First-principles data

V_Cd^0 (next to 2 Se and 2 Te) in ordered Mg0.5Cd0.5Se0.25Te0.75 in Pmm2, #25 (calculated in a cell of 32 atoms) was studied in DFT-r2SCAN, where its net spin moment of the cell equals 0.003 μB and its largest spin moment on one atom equals 0.000 μB.

Within r²SCAN+D3(BJ)-ATM, Na substituting for Lu in zircon-type LuVO4 in I41/amd (1 in 6) is found to have a net spin moment of the cell of 2 μB and a largest spin moment on one atom of 0.193 μB.

Within DFT-r2SCAN, N_O in Na2TlPO4 in I-42m, #121 (1 out of 16) is found to have a net spin moment of the cell of 1 μB and a largest spin moment on one atom of 0.470 μB.

Within TASK, Cd_Al in ZnAl2O4 spinel in Fd-3m, #227 (1 out of 16) is found to have a net spin moment of the cell of 0.995 μB and a largest spin moment on one atom of 0.111 μB.

Mn_Ag in K2AgAs in Cmcm, #63 (doped with 25% manganese) was studied in DFT-r2SCAN, where its net spin moment of the cell equals 4 μB and its largest spin moment on one atom equals 3.894 μB.

Within DFT-PBEsol, Rh_Pt (site 3 of 3) in a sheet of VPt3S2Se6 (doped with 11.1% rhodium) is found to have a net spin moment of the cell of 2 μB and a largest spin moment on one atom of 0.853 μB.

Cl_i^0 in LiBaInCl6 in P312, #149 (calculated in a cell of 27 atoms) was studied in r²SCAN+D3(BJ)-ATM, where its net spin moment of the cell equals 1 μB and its largest spin moment on one atom equals 0.532 μB.

Te_I in ordered Cs0.5Rb0.5Br0.5I0.5 in P4/mmm, #123 (doped with 25% tellurium) was studied in DFT-r2SCAN, where its net spin moment of the cell equals 1 μB and its largest spin moment on one atom equals 0.454 μB.

Pd_Cu in a sheet of Cu2SnCl6 (1 out of 8) was studied in DFT-r2SCAN (remark: doubtful: the moment doesn't fit the electron count, so bands are partly filled on this k-mesh), where its net spin moment of the cell equals 1.145 μB and its largest spin moment on one atom equals 0.818 μB.

Rh substituting for Cu in stannite Cu2HgSnSe4 in I-42m (1 in 8) was studied in TM (remark: doubtful: the moment doesn't fit the electron count, so bands are partly filled on this k-mesh), where its net spin moment of the cell equals 0.957 μB and its largest spin moment on one atom equals 0.470 μB.

Within DFT-r2SCAN, H_i^0 in KAt in Fm-3m, #225 (calculated in a cell of 32 atoms) is found to have a net spin moment of the cell of 1 μB.

A neutral Mg vacancy (next to 1 S and 3 Se) in Mg3Zn4S2Se5 in R3m (42-atom cell) was studied in DFT-r2SCAN (remark: doubtful: the moment doesn't fit the electron count, so bands are partly filled on this k-mesh), where its net spin moment of the cell equals 1.886 μB and its largest spin moment on one atom equals 0.356 μB.

Within BEEF-vdW, V_Al^0 in johachidolite (CaAlB3O7) (calculated in a cell of 48 atoms) is found to have a net spin moment of the cell of 3.001 μB and a largest spin moment on one atom of 0.618 μB.

Ga_Zn (site 2 of 2) in wurtzite-derived Zn3MoN4 (1 out of 12) was studied in DFT-r2SCAN, where its net spin moment of the cell equals 1 μB and its largest spin moment on one atom equals 0.163 μB.

Within DFT-PBEsol, Zr_Ta in ordered KTa0.75Nb0.25O3 in Im-3m, #229 (1 out of 6) (remark: doubtful) is found to have a net spin moment of the cell of 0.304 μB and a largest spin moment on one atom of 0.029 μB.

Sb_Si in wurtz-kesterite Ag2ZnSiS4 (1 out of 4) was studied in TASK, where its net spin moment of the cell equals 0.991 μB and its largest spin moment on one atom equals 0.183 μB.

Within r²SCAN+D3(BJ)-ATM, Mo_Ta in M'-YTaO4 (1 out of 4) is found to have a net spin moment of the cell of 1 μB.

V_Mo^0 in CaMoO4 in I4_1/amd, #141 (calculated in a cell of 48 atoms) was studied in DFT (LDA), where its net spin moment of the cell equals 6 μB and its largest spin moment on one atom equals 1.324 μB.

Within HLE17, V_P^0 (site 1 of 2) in Al4NP2As in Pmm2, #25 (calculated in a cell of 32 atoms) is found to have a net spin moment of the cell of 1.005 μB and a largest spin moment on one atom of 0.108 μB.

Within DFT-PBEsol, Cl_O (site 3 of 3) in double perovskite Sr2YSbO6 (1 out of 24) (remark: doubtful) is found to have a net spin moment of the cell of 0.109 μB and a largest spin moment on one atom of 0.017 μB.

Within r²SCAN+D3(BJ), Ti_Cu in CuSiO3 in Pmma, #51 (1 out of 6) (remark: not the ground state; doubtful: the moment doesn't fit the electron count, so bands are partly filled on this k-mesh) is found to have a net spin moment of the cell of 4.876 μB and a largest spin moment on one atom of 0.701 μB.

V_Br^0 in CsSrBr3 in R-3, #148 (calculated in a cell of 30 atoms) was studied in DFT (LDA) (remark: doubtful: a missing or small moment may come from starting with too little spin, or none), where its net spin moment of the cell equals 0.000 μB and its largest spin moment on one atom equals 0.000 μB.

Within DFT-PBEsol, Fe_Cu in wurtz-stannite Cu2HgSiS4 (1 out of 8) is found to have a net spin moment of the cell of 3.074 μB and a largest spin moment on one atom of 2.519 μB.

Ba_La in K2AcLaS4 in P2/m, #10 (1 out of 4) was studied in DFT-PBEsol (remark: doubtful: the moment doesn't fit the electron count, so bands are partly filled on this k-mesh), where its net spin moment of the cell equals 0.658 μB and its largest spin moment on one atom equals 0.073 μB.

K8BC7 in P2 (far pair) was studied in r²SCAN+rVV10, where its net spin moment of the cell equals 2 μB and its largest spin moment on one atom equals 0.175 μB.

P substituting for O in rutile SnO2 in P42/mnm (12.5% P) was studied in TASK, where its net spin moment of the cell equals 1 μB and its largest spin moment on one atom equals 0.390 μB.

Within DFT-PBEsol, Bi substituting for Mg (site 1 of 2) in MgCdTe2 in R3m (1 in 8) is found to have a net spin moment of the cell of 0.926 μB and a largest spin moment on one atom of 0.325 μB.

Sc_Nb in rhombohedral KNbO3 (1 out of 7) was studied in DFT-HSE06 (remark: doubtful), where its net spin moment of the cell equals 2 μB.

V_O^0 (site 3 of 6) in K2Cu3Se4O12 in P-1, #2 (calculated in a cell of 42 atoms) was studied in r²SCAN+D4 (remark: doubtful: the moment doesn't fit the electron count, so bands are partly filled on this k-mesh), where its net spin moment of the cell equals 5.733 μB and its largest spin moment on one atom equals 0.697 μB.

Cd_Cu in AgCu2Cl4 in P-42m, #111 (1 out of 8) was studied in DFT-PBEsol (remark: doubtful), where its net spin moment of the cell equals 1.924 μB.

A neutral Cd vacancy (next to 4 Se) in Cd4SSe3 in Amm2 (32-atom cell) was studied in DFT (LDA) (remark: doubtful: the moment doesn't fit the electron count, so bands are partly filled on this k-mesh), where its net spin moment of the cell equals 0.557 μB and its largest spin moment on one atom equals 0.111 μB.

Within mTASK, W_V in scheelite-type ScVO4 in I4_1/a, #88 (1 out of 8) is found to have a net spin moment of the cell of 1 μB and a largest spin moment on one atom of 1.049 μB.